Q: What does HSE06 hybrid DFT give for RbBiCl6 (R-3m)?
A: The theoretical density is 2.956 g/cm3, the average nearest-neighbor distance ⟨d$_{NN}$⟩ is 2.664 Å, the lattice parameter a is 7.122 Å, the lattice constant c is 19.46 Å and the average of the 12 shortest interatomic distances from the Rb site is 3.992 Å.

Task: estimate the r2SCAN meta-GGA result for BaP2O6 (C2/c).
Answer: theoretical density 4.251 g/cm3, average nearest-neighbor distance ⟨d$_{NN}$⟩ 1.713 Å, lattice parameter a 7.066 Å, unit cell dimension b 17.22 Å, lattice constant c 4.642 Å and interaxial angle β in the conventional cell 125.3 deg
Experimentally, BaP2O6 (amorphous) has a density of 3.66 g/cm³ (melt-quenched glass).

Task: estimate the r2SCAN meta-GGA result for TaNbC2 (Pm).
Answer: theoretical density 11.04 g/cm3, average nearest-neighbor distance ⟨d$_{NN}$⟩ 2.224 Å, lattice parameter a 5.486 Å, unit cell dimension b 3.161 Å, lattice constant c 7.750 Å and interaxial angle β in the conventional cell 90.01 deg

Q: What does r2SCAN meta-GGA give for Heusler TiPd$_2$Al (Fm-3m, cubic)?
A: The theoretical density is 7.976 g/cm3, the average nearest-neighbor distance ⟨d$_{NN}$⟩ is 2.689 Å, the lattice parameter a is 6.211 Å and the average of the 8 shortest interatomic distances from the Pd site is 2.689 Å.

Q: What does DFT (PBEsol) give for SmAuO$_2$ (R-3m, rhombohedral)?
A: The theoretical density is 9.164 g/cm3, the average nearest-neighbor distance ⟨d$_{NN}$⟩ is 2.071 Å, the lattice parameter a is 3.667 Å, the lattice constant c is 17.71 Å and the average of the 2 shortest interatomic distances from the Au site is 1.985 Å.

Q: What does r2SCAN+rVV10 give for GaB$_2$N$_2$P (Fmm2, orthorhombic)?
A: The theoretical density is 3.514 g/cm3, the average nearest-neighbor distance ⟨d$_{NN}$⟩ is 1.604 Å, the lattice parameter a is 6.218 Å, the unit cell dimension b is 9.178 Å, the lattice constant c is 4.979 Å and the average of the 3 shortest interatomic distances from the P site is 2.001 Å.

Task: estimate the r2SCAN+rVV10 result for Ba$_2$CuO$_2$Cl$_2$ (I4/mmm, tetragonal).
Answer: theoretical density 5.344 g/cm3, average nearest-neighbor distance ⟨d$_{NN}$⟩ 2.526 Å, lattice parameter a 4.080 Å, lattice constant c 16.47 Å and average of the 4 shortest interatomic distances from the Ba site 2.737 Å

Task: estimate the DFT (PBEsol) result for FeRh$_3$Ni$_3$ (I4mm, tetragonal).
Answer: theoretical density 10.73 g/cm3, average nearest-neighbor distance ⟨d$_{NN}$⟩ 2.518 Å, lattice parameter a 2.609 Å, lattice constant c 24.59 Å and average of the 12 shortest interatomic distances from the Rh site 2.602 Å

Q: What does DFT (PBEsol) give for RbKCdTe (F-43m, cubic)?
A: The theoretical density is 4.138 g/cm3, the average nearest-neighbor distance ⟨d$_{NN}$⟩ is 3.622 Å, the lattice parameter a is 8.365 Å and the average of the 8 shortest interatomic distances from the Cd site is 3.622 Å.

Task: estimate the HSE06 hybrid DFT result for ordered Li$_{0.5}$Na$_{0.5}$AlSe$_2$ (Pmm2, orthorhombic).
Answer: theoretical density 3.349 g/cm3 and average nearest-neighbor distance ⟨d$_{NN}$⟩ 2.474 Å

Q: What does DFT (PBEsol) give for Au3GaSbBi (P21/m)?
A: The theoretical density is 12.71 g/cm3, the average nearest-neighbor distance ⟨d$_{NN}$⟩ is 2.690 Å, the lattice parameter a is 7.096 Å, the unit cell dimension b is 4.150 Å, the lattice constant c is 8.898 Å and the interaxial angle β in the conventional cell is 98.55 deg.

Task: estimate the r2SCAN meta-GGA result for Pb$_2$NaCuS$_2$F$_2$ (P-4m2, tetragonal).
Answer: theoretical density 6.827 g/cm3, average nearest-neighbor distance ⟨d$_{NN}$⟩ 2.535 Å, lattice parameter a 4.070 Å, lattice constant c 8.853 Å and average of the 8 shortest interatomic distances from the Na site 2.710 Å

Task: estimate the r2SCAN meta-GGA result for GeIrF6 (R-3).
Answer: theoretical density 6.132 g/cm3, average nearest-neighbor distance ⟨d$_{NN}$⟩ 1.889 Å, lattice parameter a 5.060 Å, lattice constant c 13.88 Å and average of the 6 shortest interatomic distances from the Ge site 1.859 Å

Task: estimate the r2SCAN meta-GGA result for Hf$_4$NbGa$_3$ (I4/mmm, tetragonal).
Answer: theoretical density 11.44 g/cm3, average nearest-neighbor distance ⟨d$_{NN}$⟩ 2.835 Å, lattice parameter a 4.670 Å, lattice constant c 13.53 Å and average of the 14 shortest interatomic distances from the Hf site 3.074 Å

Q: What does r2SCAN meta-GGA give for δ-WN (P-6m2, hexagonal)?
A: The theoretical density is 16.03 g/cm3, the average nearest-neighbor distance ⟨d$_{NN}$⟩ is 2.196 Å, the lattice parameter a is 2.855 Å, the lattice constant c is 2.903 Å and the closest interatomic contact involving tungsten is 2.196 Å.
When WN (P-6m2) is measured, the density is 15940 kg/m³ (hexagonal) and a = 2.893, c = 2.826 Å (delta, hexagonal).

Q: What does r2SCAN meta-GGA give for V$_8$Ag (I4/mmm, tetragonal)?
A: The theoretical density is 6.922 g/cm3, the average nearest-neighbor distance ⟨d$_{NN}$⟩ is 2.531 Å, the lattice parameter a is 8.967 Å, the lattice constant c is 3.076 Å and the average of the 14 shortest interatomic distances from the Ag site is 2.848 Å.

Q: What does HSE06 hybrid DFT give for AcInOSe$_2$ (P4/nmm, tetragonal)?
A: The theoretical density is 7.055 g/cm3, the average nearest-neighbor distance ⟨d$_{NN}$⟩ is 2.504 Å, the lattice parameter a is 4.226 Å, the lattice constant c is 13.60 Å and the average distance from the Se site to the atoms in its nearest-neighbour shell is 2.542 Å.

Q: What does r2SCAN meta-GGA give for Ca$_2$Ni$_4$AgP$_3$ (P-4m2, tetragonal)?
A: The theoretical density is 5.701 g/cm3, the average nearest-neighbor distance ⟨d$_{NN}$⟩ is 2.415 Å, the lattice parameter a is 3.989 Å, the lattice constant c is 9.441 Å and the average distance from the P site to the atoms in its nearest-neighbour shell is 2.325 Å.

Task: estimate the HSE06 hybrid DFT result for MgAg2GeTe4 (P1).
Answer: theoretical density 5.328 g/cm3, average nearest-neighbor distance ⟨d$_{NN}$⟩ 2.668 Å, lattice parameter a 7.744 Å, unit cell dimension b 7.772 Å and lattice constant c 9.014 Å

Q: What does r2SCAN+rVV10 give for Pb$_4$H$_8$N$_2$S$_2$ (C2/c, monoclinic)?
A: The theoretical density is 5.980 g/cm3, the average nearest-neighbor distance ⟨d$_{NN}$⟩ is 1.556 Å, the lattice parameter a is 13.24 Å, the unit cell dimension b is 5.804 Å, the lattice constant c is 13.44 Å and the interaxial angle β in the conventional cell is 92.30 deg.

Q: What does HSE06 hybrid DFT give for Ag2Al2STe3 (Pc) (P1 order with 42% unlike pairs)?
A: The theoretical density is 5.021 g/cm3, the average nearest-neighbor distance ⟨d$_{NN}$⟩ is 2.519 Å, the lattice parameter a is 7.216 Å, the unit cell dimension b is 8.820 Å, the lattice constant c is 7.393 Å and the interaxial angle β in the conventional cell is 105.8 deg.

Q: What does r2SCAN meta-GGA give for NaBe$_4$P$_3$ (R-3m, rhombohedral)?
A: The theoretical density is 2.195 g/cm3, the average nearest-neighbor distance ⟨d$_{NN}$⟩ is 2.229 Å, the lattice parameter a is 3.637 Å, the lattice constant c is 30.10 Å and the average distance from the P site to the atoms in its nearest-neighbour shell is 2.241 Å.

Task: estimate the DFT (PBEsol) result for FePdNi (Amm2).
Answer: theoretical density 9.995 g/cm3, average nearest-neighbor distance ⟨d$_{NN}$⟩ 2.524 Å, lattice parameter a 3.705 Å, unit cell dimension b 3.614 Å, lattice constant c 10.97 Å and average of the 12 shortest interatomic distances from the Pd site 2.598 Å

Q: What does DFT (PBEsol) give for ordered Mg$_{0.5}$Zn$_{0.5}$In$_2$Se$_4$ (R3m, rhombohedral)?
A: The theoretical density is 5.551 g/cm3, the average nearest-neighbor distance ⟨d$_{NN}$⟩ is 2.623 Å, the lattice parameter a is 7.962 Å, the lattice constant c is 19.30 Å and the average of the 6 shortest interatomic distances from the Zn site is 2.637 Å.

Q: What does r2SCAN meta-GGA give for CaLaAuGa (P42/mmc)?
A: The theoretical density is 7.210 g/cm3 and the average nearest-neighbor distance ⟨d$_{NN}$⟩ is 3.220 Å.

Task: estimate the HSE06 hybrid DFT result for LaScWO$_6$ (P312, trigonal).
Answer: theoretical density 6.162 g/cm3, average nearest-neighbor distance ⟨d$_{NN}$⟩ 1.997 Å, lattice parameter a 5.313 Å, lattice constant c 5.112 Å and average of the 6 shortest interatomic distances from the Sc site 2.091 Å

Task: estimate the HSE06 hybrid DFT result for BaMgAg$_2$Nb$_2$O$_8$ (P-3, trigonal).
Answer: theoretical density 5.554 g/cm3, average nearest-neighbor distance ⟨d$_{NN}$⟩ 2.002 Å, lattice parameter a 5.692 Å, lattice constant c 7.365 Å and average of the 4 shortest interatomic distances from the Nb site 1.843 Å

Q: What does r2SCAN meta-GGA give for YInC$_3$N$_6$ (Cm, monoclinic)?
A: The theoretical density is 3.978 g/cm3, the average nearest-neighbor distance ⟨d$_{NN}$⟩ is 1.406 Å, the lattice parameter a is 14.03 Å, the unit cell dimension b is 3.670 Å, the lattice constant c is 5.255 Å and the interaxial angle β in the conventional cell is 92.63 deg.

Task: estimate the DFT (PBEsol) result for AgFeS$_2$ (P6$_3$/mmc, hexagonal).
Answer: theoretical density 5.744 g/cm3, average nearest-neighbor distance ⟨d$_{NN}$⟩ 2.268 Å, lattice parameter a 3.264 Å, lattice constant c 14.28 Å and average of the 6 shortest interatomic distances from the Fe site 2.234 Å
Experiment gives AgFeS2 (chalcopyrite, I-42d) a density of 4.53 g/cm³.

Task: estimate the DFT (PBEsol) result for Ru$_4$AgRh$_3$Co$_6$ (Pm, monoclinic).
Answer: theoretical density 11.05 g/cm3, average nearest-neighbor distance ⟨d$_{NN}$⟩ 2.519 Å, lattice parameter a 4.560 Å, unit cell dimension b 2.631 Å, lattice constant c 14.80 Å and interaxial angle β in the conventional cell 95.92 deg

Task: estimate the DFT (PBEsol) result for Fe5Hg (Cmmm).
Answer: theoretical density 10.54 g/cm3, average nearest-neighbor distance ⟨d$_{NN}$⟩ 2.451 Å, lattice parameter a 4.108 Å, unit cell dimension b 12.03 Å, lattice constant c 3.060 Å and average of the 14 shortest interatomic distances from the Hg site 2.744 Å

Task: estimate the DFT (PBEsol) result for Au$_2$Mo$_2$O$_7$ (P-1, triclinic).
Answer: theoretical density 6.966 g/cm3, lattice parameter a 6.365 Å and average distance from the Au site to the atoms in its nearest-neighbour shell 2.498 Å